DFT results

Q: What does PBEsol on HSE06 geometries give for a W–Ga defect pair (W_{Hf}–Ga_{Hf}) in ordered Hf0.5Zr0.5O2 (space group Pc) (polar orthorhombic phase, Hf and Zr in alternate (001) planes, charge 0, spin 1/2, about C1 symmetry, nucleus: Hf with 7 O at 2.02 to 2.27 Å, 3.77 Å from the atom with the most spin) (remark: hardly checked against measurements for such a metal; the isotropic part lacks core polarization)?
A: The Hf-177 isotropic HFCC is 4.08 MHz and the ¹⁷⁷Hf anisotropic hyperfine parameter b (A∥ = a + 2b) is 0.42 MHz.

Q: What does HSE06 give for an O–Zr defect pair (O_{i}–Zr_{Hf}) in ferroelectric orthorhombic hafnium oxide (charge +1, spin 1/2, about C1 symmetry, nucleus: Hf with 7 O at 2.03 to 2.25 Å, 4.56 Å from the atom with the most spin) (remark: this charge is never the stable one; the electron may be partly the host's own; the isotropic part lacks core polarization)?
A: The Hf-177 isotropic HFCC is 4.98 MHz and the ¹⁷⁷Hf anisotropic hyperfine parameter b (A∥ = a + 2b) is 0.85 MHz.

Task: estimate the r2SCAN on HSE06 geometries result for a N–F defect pair (N_{O}–F_{O}) in hafnon (hafnium silicate) (charge +1, spin 1/2, about Cs symmetry, nucleus: Hf with 6 O at 2.05 to 2.24 Å, 1 N at 2.19 Å and 1 F at 2.61 Å, 2.19 Å from the atom with the most spin) (remark: the isotropic part lacks core polarization).
Answer: Hf-177 isotropic HFCC -27.2 MHz and ¹⁷⁷Hf anisotropic hyperfine parameter b (A∥ = a + 2b) -1.43 MHz